Relaxed structures from a DFT study of C on P's site at the P core of the 90° Shockley partial in InP (F-43m)

They can include metastable forms and reference structures, such as a clean host or a free molecule. Learned potentials proposed many of the starting structures, and made any amorphous part.

The defect in the dipole's cell (CIn288P287, charge -1), relaxed in r2SCAN:
576
Lattice="20.4103 -20.5032 0.021 22.9027 20.5032 -0.0398 0 0 16.707" pbc="T T T"
P 11.418 -10.668 0.022
In 8.95 -6.366 0.016
In 30.691 -6.364 -0.004
P 37.676 -3.925 -0.006
P 8.85 -3.81 0.015
In 3.958 -2.98 0.007
In 18.935 -2.983 -0.004
P 19.373 -0.45 -0.009
In 1.098 0.426 0.003
In 8.184 0.407 0.034
P 36.874 2.936 -0.007
P 22.082 2.988 -0.013
In 17.381 3.902 -0.006
P 17.442 6.446 0.003
P 24.605 6.413 -0.008
P 31.886 6.358 0.037
In 34.307 7.249 -0.007
In 19.835 7.281 -0.006
In 27.03 7.251 -0.002
P 12.643 9.798 -0.017
P 19.84 9.833 0.004
P 27.056 9.817 -0.006
In 15.037 10.634 0.03
In 22.237 10.691 -0.009
In 29.473 10.682 0.008
P 22.179 13.249 -0.014
P 29.439 13.246 -0.014
In 17.38 14.03 -0.004
In 24.585 14.1 -0.02
In 19.621 17.495 -0.035
P 3.525 -0.442 0.066
In 31.854 3.774 0.1
P 14.995 13.181 0.086
In 14.551 0.596 0.194
In 33.164 -3.081 0.3
P 33.929 -0.617 0.919
In 12.06 0.597 1.461
P 36.002 -0.627 1.749
P 12.754 -3.716 1.927
P 30.04 -0.465 1.902
In 25.446 0.427 1.944
In 12.673 -6.296 2.03
P 22.982 -0.428 2.045
In 40.821 0.443 2.031
P 11.427 3.04 2.011
P 25.728 2.98 2.049
In 28.2 3.765 2.022
In 6.754 3.899 2.03
In 13.789 3.945 2.046
In 9.065 7.288 2.026
In 23.214 17.509 2.049
P 22.821 20.056 2.043
P 17.619 -17.508 2.09
In 20.03 -16.65 2.094
P 19.912 -14.095 2.092
P 27.082 -14.058 2.064
In 15.028 -13.268 2.097
In 22.319 -13.24 2.09
P 15.037 -10.686 2.093
P 22.288 -10.683 2.086
P 29.447 -10.674 2.072
In 31.851 -9.874 2.077
In 10.214 -9.765 2.116
In 17.465 -9.823 2.093
In 24.688 -9.815 2.086
P 17.521 -7.255 2.098
P 24.726 -7.262 2.082
P 31.829 -7.333 2.068
P 10.231 -7.177 2.103
In 19.949 -6.401 2.089
In 27.125 -6.404 2.078
P 27.239 -3.851 2.059
P 5.218 -3.817 2.107
P 20.107 -3.841 2.093
In 36.503 -3.141 2.104
In 22.536 -2.964 2.07
In 29.638 -3.003 2.068
In 7.643 -2.914 2.141
In 15.284 -2.924 2.058
P 15.912 -0.438 2.117
In 4.777 0.43 2.131
In 18.288 0.426 2.107
P 4.391 2.978 2.07
P 18.513 2.985 2.082
In 35.53 3.713 2.079
In 20.909 3.852 2.08
P 35.508 6.315 2.069
P 21.008 6.41 2.085
P 28.256 6.351 2.067
P 13.84 6.48 2.08
In 30.677 7.23 2.129
In 16.246 7.267 2.093
In 23.412 7.273 2.082
P 16.241 9.813 2.115
P 23.437 9.835 2.082
P 30.706 9.816 2.096
In 18.632 10.664 2.094
In 25.85 10.689 2.082
P 18.577 13.217 2.094
P 25.81 13.253 2.073
In 20.963 14.086 2.076
In 28.226 14.125 2.078
P 20.825 16.643 2.056
In 34.215 -6.533 2.224
P 33.028 2.877 2.242
P 7.232 -0.376 2.252
P 34.157 -3.998 2.419
In 32.328 0.402 2.644
P 12.323 -0.416 3.855
In 28.845 0.421 3.978
In 37.065 0.424 3.999
P 30.633 -4.056 4.149
In 26.103 -2.987 4.145
In 11.646 -2.881 4.088
P 26.458 -0.442 4.114
P 39.55 -0.438 4.061
In 1.12 0.43 4.148
P 14.926 2.977 4.119
P 7.875 3.106 4.14
In 24.525 3.843 4.142
In 39.28 3.836 4.131
In 10.267 3.942 4.109
P 10.255 6.484 4.117
P 24.429 16.645 4.142
In 19.626 17.525 4.137
P 21.224 -17.52 4.181
In 23.625 -16.661 4.183
P 16.274 -14.106 4.18
P 23.506 -14.107 4.178
In 18.695 -13.248 4.178
In 25.901 -13.249 4.171
P 11.422 -10.68 4.195
P 18.677 -10.687 4.177
P 25.854 -10.698 4.172
In 28.25 -9.865 4.166
In 13.834 -9.767 4.172
In 21.092 -9.83 4.174
P 21.142 -7.272 4.172
P 28.247 -7.325 4.168
P 13.862 -7.181 4.151
In 30.658 -6.577 4.176
In 16.314 -6.362 4.181
In 23.548 -6.4 4.167
In 9.03 -6.237 4.194
P 37.692 -3.903 4.21
P 16.437 -3.799 4.188
P 23.693 -3.845 4.16
P 9.065 -3.63 4.199
In 3.931 -2.992 4.184
In 18.907 -2.963 4.174
P 3.528 -0.448 4.173
P 19.381 -0.433 4.23
In 14.722 0.404 4.194
In 21.82 0.432 4.163
P 29.367 2.94 4.172
P 22.101 2.986 4.16
P 36.842 2.97 4.151
In 17.317 3.833 4.162
P 31.882 6.347 4.242
P 17.409 6.393 4.181
P 24.625 6.409 4.16
In 19.806 7.248 4.173
In 34.309 7.234 4.163
In 12.65 7.3 4.164
In 27.05 7.254 4.154
P 12.633 9.84 4.165
P 19.825 9.806 4.178
P 27.085 9.83 4.161
In 15.044 10.62 4.213
In 22.223 10.673 4.171
In 29.503 10.726 4.175
P 22.169 13.233 4.165
P 29.508 13.31 4.159
In 17.384 14.045 4.191
In 24.573 14.087 4.159
In 31.856 3.763 4.329
P 15.016 13.159 4.268
In 8.357 0.587 4.381
In 32.919 -3.119 4.5
P 32.243 -0.631 5.13
In 10.845 0.59 5.65
P 30.158 -0.623 5.933
P 36.101 -0.502 6.149
In 40.807 0.431 6.149
In 29.579 -3.118 6.228
In 25.381 0.453 6.238
P 11.432 3.04 6.173
In 20.904 3.834 6.247
In 28.145 3.838 6.243
In 13.822 3.864 6.221
P 13.831 6.423 6.236
In 9.065 7.28 6.219
In 23.414 7.257 6.25
P 25.802 13.23 6.243
In 28.214 14.101 6.241
P 20.823 16.652 6.23
In 23.212 17.519 6.229
P 22.84 20.07 6.194
P 17.594 -17.518 6.264
In 20.013 -16.663 6.267
P 19.9 -14.105 6.27
P 27.081 -14.066 6.273
In 22.31 -13.251 6.268
In 15.068 -13.224 6.269
P 15.053 -10.656 6.256
P 22.277 -10.693 6.266
P 29.447 -10.678 6.258
In 31.85 -9.868 6.284
In 10.217 -9.768 6.282
In 17.479 -9.813 6.263
In 24.676 -9.828 6.258
P 17.531 -7.254 6.255
P 24.706 -7.275 6.26
P 31.837 -7.33 6.292
P 10.232 -7.18 6.279
In 19.956 -6.402 6.259
In 27.11 -6.447 6.26
In 12.673 -6.298 6.263
P 27.187 -3.896 6.255
P 5.197 -3.847 6.263
P 20.11 -3.847 6.252
P 12.745 -3.713 6.269
In 22.537 -2.976 6.252
In 36.491 -3.049 6.284
In 7.609 -2.921 6.264
In 15.254 -2.909 6.299
P 6.987 -0.433 6.314
P 22.97 -0.439 6.258
In 4.616 0.422 6.296
In 18.14 0.431 6.306
P 4.38 2.981 6.257
P 18.494 2.978 6.254
P 25.701 2.998 6.251
In 35.631 3.839 6.284
In 6.755 3.887 6.256
P 21.007 6.397 6.257
P 28.241 6.401 6.262
P 35.555 6.402 6.256
In 16.228 7.251 6.271
In 30.67 7.257 6.31
P 16.234 9.801 6.301
P 23.436 9.819 6.255
P 30.703 9.834 6.271
In 18.629 10.649 6.267
In 25.851 10.665 6.252
P 18.584 13.201 6.27
In 20.964 14.092 6.251
In 34.227 -6.519 6.375
P 15.673 -0.373 6.415
P 33.215 2.937 6.438
P 34.174 -3.976 6.507
In 33.818 0.457 6.852
P 10.573 -0.434 8.028
In 29.141 0.418 8.223
In 37.342 0.404 8.177
In 25.893 -13.201 8.345
P 25.871 -10.653 8.348
In 28.276 -9.816 8.344
P 13.896 -7.229 8.328
In 16.337 -6.393 8.35
P 16.49 -3.839 8.344
P 23.694 -3.839 8.346
In 18.939 -2.984 8.349
In 26.105 -2.965 8.343
In 11.27 -2.902 8.259
P 19.384 -0.451 8.346
P 39.731 -0.454 8.283
P 26.652 -0.439 8.259
In 21.796 0.435 8.336
P 7.933 2.983 8.322
P 22.085 2.986 8.343
P 29.4 2.962 8.316
P 15.005 3.111 8.332
In 10.294 3.896 8.274
In 17.383 3.901 8.346
In 24.507 3.852 8.345
In 39.283 3.851 8.327
P 10.253 6.444 8.3
P 24.608 6.411 8.348
In 12.653 7.259 8.325
In 19.836 7.28 8.347
P 12.64 9.802 8.341
In 22.238 10.688 8.343
P 22.18 13.248 8.339
P 29.439 13.244 8.338
In 24.586 14.098 8.331
P 24.449 16.656 8.316
In 19.622 17.492 8.328
P 21.214 -17.523 8.357
In 23.612 -16.659 8.361
P 16.278 -14.092 8.362
P 23.509 -14.1 8.356
In 18.698 -13.239 8.361
P 11.417 -10.669 8.377
P 18.674 -10.677 8.357
In 13.843 -9.8 8.353
In 21.09 -9.823 8.355
P 21.137 -7.263 8.354
P 28.299 -7.264 8.351
In 8.95 -6.367 8.369
In 23.547 -6.398 8.352
In 30.697 -6.421 8.372
P 30.774 -3.859 8.352
P 37.674 -3.926 8.366
P 8.85 -3.811 8.367
In 3.958 -2.98 8.36
P 3.525 -0.442 8.42
In 1.098 0.425 8.357
In 8.183 0.407 8.387
P 36.87 2.938 8.355
P 17.443 6.445 8.356
P 31.885 6.351 8.397
In 27.035 7.24 8.364
In 34.304 7.248 8.35
P 19.841 9.832 8.357
P 27.058 9.808 8.351
In 15.033 10.639 8.39
In 29.473 10.679 8.362
In 17.379 14.029 8.354
In 14.552 0.597 8.546
In 31.873 3.764 8.487
P 14.99 13.189 8.455
In 33.17 -3.066 8.671
P 33.893 -0.592 9.31
In 12.06 0.597 9.812
P 35.986 -0.626 10.102
P 12.755 -3.716 10.28
P 17.62 -17.508 10.444
In 20.031 -16.65 10.448
P 19.911 -14.095 10.446
P 27.082 -14.059 10.419
In 22.318 -13.241 10.443
P 15.037 -10.686 10.447
P 22.285 -10.685 10.44
P 29.447 -10.675 10.429
In 31.853 -9.878 10.443
In 17.464 -9.823 10.448
In 24.685 -9.82 10.44
P 24.719 -7.267 10.437
In 19.948 -6.402 10.446
In 27.118 -6.415 10.436
In 12.673 -6.295 10.383
P 27.219 -3.864 10.43
P 20.106 -3.842 10.45
In 22.535 -2.965 10.435
In 29.621 -3.038 10.443
In 15.284 -2.925 10.41
P 30.028 -0.507 10.407
P 22.983 -0.429 10.418
In 25.444 0.431 10.371
In 40.83 0.444 10.399
P 4.39 2.977 10.423
P 11.427 3.04 10.364
P 18.513 2.983 10.434
P 25.726 2.982 10.422
In 35.522 3.713 10.445
In 6.755 3.898 10.384
In 13.789 3.946 10.398
In 20.909 3.85 10.436
P 35.507 6.316 10.425
P 21.009 6.409 10.438
P 28.255 6.351 10.446
P 13.839 6.48 10.433
In 9.065 7.287 10.381
In 16.246 7.266 10.445
In 23.412 7.272 10.438
P 23.438 9.834 10.435
P 30.706 9.817 10.45
In 18.633 10.663 10.447
In 25.851 10.689 10.435
P 18.579 13.215 10.45
P 25.811 13.253 10.425
In 20.965 14.084 10.43
In 28.226 14.125 10.43
P 20.828 16.641 10.414
In 23.216 17.508 10.404
P 22.828 20.055 10.402
In 15.027 -13.268 10.453
In 10.214 -9.764 10.47
P 17.52 -7.256 10.452
P 31.829 -7.339 10.455
P 10.231 -7.176 10.456
P 5.219 -3.817 10.46
In 36.477 -3.142 10.468
In 7.643 -2.914 10.494
P 15.913 -0.438 10.468
In 4.778 0.43 10.484
In 18.29 0.425 10.459
In 28.196 3.765 10.464
In 30.677 7.231 10.489
P 16.242 9.812 10.469
In 34.205 -6.504 10.59
P 7.233 -0.376 10.605
P 33.03 2.858 10.623
P 34.122 -3.967 10.814
In 32.312 0.383 11.151
P 12.322 -0.416 12.206
In 11.646 -2.881 12.44
P 39.541 -0.437 12.417
In 37.049 0.42 12.351
P 21.226 -17.52 12.534
In 23.626 -16.66 12.536
P 16.276 -14.105 12.534
P 23.506 -14.106 12.532
In 18.696 -13.247 12.533
In 25.901 -13.248 12.525
P 11.422 -10.678 12.549
P 18.678 -10.687 12.531
P 25.853 -10.697 12.526
In 28.249 -9.864 12.522
In 13.834 -9.766 12.526
In 21.092 -9.83 12.53
P 21.143 -7.272 12.528
P 28.244 -7.327 12.525
P 13.862 -7.18 12.504
In 16.314 -6.362 12.535
In 23.549 -6.402 12.527
In 9.03 -6.236 12.547
P 30.587 -4.037 12.545
P 16.435 -3.799 12.542
P 23.689 -3.849 12.521
In 3.933 -2.991 12.538
In 18.905 -2.963 12.53
In 26.096 -2.987 12.531
P 26.501 -0.455 12.507
P 3.531 -0.448 12.528
In 1.125 0.431 12.505
In 14.721 0.403 12.545
In 21.811 0.433 12.528
P 14.925 2.976 12.471
P 22.097 2.986 12.518
P 36.848 2.969 12.505
P 7.876 3.106 12.494
In 17.316 3.832 12.514
In 24.522 3.843 12.515
In 39.282 3.836 12.484
In 10.267 3.941 12.463
P 17.409 6.392 12.532
P 24.622 6.411 12.518
P 10.256 6.483 12.471
In 19.806 7.248 12.525
In 34.308 7.236 12.519
In 12.652 7.296 12.52
In 27.045 7.264 12.519
P 12.636 9.836 12.526
P 19.827 9.805 12.53
P 27.083 9.838 12.518
In 22.223 10.674 12.524
In 29.502 10.73 12.528
P 22.171 13.232 12.518
P 29.508 13.313 12.512
In 17.384 14.047 12.544
In 24.574 14.089 12.511
P 24.432 16.645 12.496
In 19.623 17.527 12.489
In 30.646 -6.552 12.551
P 37.69 -3.901 12.561
P 9.065 -3.629 12.552
P 19.374 -0.432 12.586
In 28.959 0.272 12.623
P 29.389 2.865 12.567
P 31.882 6.352 12.599
In 15.045 10.622 12.564
P 15.017 13.161 12.619
In 8.358 0.587 12.735
In 31.846 3.769 12.697
In 32.844 -3.04 12.896
P 31.926 -0.631 13.685
In 10.845 0.589 14.004
C 30.169 -0.67 14.268
In 29.593 -2.836 14.547
P 36.031 -0.506 14.476
In 40.805 0.432 14.501
P 11.432 3.039 14.527
P 22.839 20.071 14.548
P 17.599 -17.516 14.616
In 20.017 -16.66 14.621
P 19.904 -14.101 14.623
P 27.082 -14.065 14.627
In 15.07 -13.222 14.622
In 22.314 -13.245 14.621
P 15.054 -10.654 14.61
P 22.285 -10.685 14.62
P 29.447 -10.677 14.612
In 31.848 -9.864 14.64
In 10.217 -9.766 14.636
In 17.48 -9.812 14.617
In 24.685 -9.812 14.611
P 17.532 -7.253 14.609
P 24.729 -7.258 14.614
P 31.835 -7.326 14.65
P 10.232 -7.178 14.632
In 19.957 -6.402 14.614
In 27.134 -6.403 14.614
In 12.672 -6.297 14.617
P 27.252 -3.855 14.611
P 5.198 -3.846 14.617
P 20.109 -3.847 14.608
P 12.743 -3.713 14.623
In 22.535 -2.975 14.611
In 36.474 -3.047 14.625
In 7.61 -2.921 14.618
P 22.967 -0.439 14.615
In 25.388 0.432 14.611
P 4.381 2.982 14.611
P 18.489 2.979 14.608
P 25.712 2.988 14.605
In 20.898 3.837 14.601
In 28.167 3.83 14.601
In 35.634 3.84 14.634
In 6.756 3.888 14.61
In 13.822 3.861 14.574
P 13.833 6.418 14.59
P 21.003 6.399 14.611
P 28.241 6.398 14.615
P 35.558 6.404 14.608
In 16.229 7.248 14.623
In 9.066 7.28 14.573
In 23.41 7.261 14.604
P 16.237 9.798 14.649
P 23.434 9.823 14.609
P 30.702 9.84 14.624
In 18.631 10.648 14.619
In 25.848 10.673 14.606
P 18.587 13.2 14.621
P 25.802 13.236 14.597
In 20.966 14.093 14.603
In 28.215 14.103 14.595
P 20.825 16.652 14.58
In 23.214 17.52 14.581
In 34.223 -6.513 14.718
In 15.252 -2.909 14.653
P 6.988 -0.433 14.669
In 4.618 0.424 14.651
In 18.131 0.432 14.66
In 30.665 7.264 14.661
P 34.161 -3.975 14.841
P 15.666 -0.373 14.769
P 33.226 2.944 14.785
In 33.724 0.434 15.181
In 29.335 0.28 16.207
P 10.574 -0.433 16.382
In 37.31 0.398 16.497
In 11.27 -2.902 16.613
P 39.71 -0.453 16.623
P 26.733 -0.44 16.586
P 29.426 2.873 16.625
In 10.294 3.896 16.628
P 21.216 -17.521 16.711
In 23.613 -16.657 16.715
P 16.279 -14.092 16.715
P 23.512 -14.097 16.71
In 18.699 -13.238 16.714
In 25.895 -13.195 16.698
P 18.677 -10.676 16.71
P 25.876 -10.646 16.701
In 13.843 -9.799 16.706
In 21.093 -9.82 16.707
In 28.28 -9.804 16.695
P 21.143 -7.261 16.707
P 28.307 -7.251 16.702
P 13.895 -7.228 16.681
In 16.336 -6.393 16.703
In 23.555 -6.394 16.701
P 16.487 -3.839 16.698
P 23.707 -3.836 16.697
P 30.757 -3.797 16.658
In 26.115 -2.941 16.671
In 21.782 0.438 16.682
P 7.933 2.983 16.676
P 15.004 3.11 16.687
In 39.286 3.85 16.678
In 24.507 3.854 16.682
P 10.254 6.443 16.653
In 12.654 7.255 16.678
P 24.449 16.658 16.669
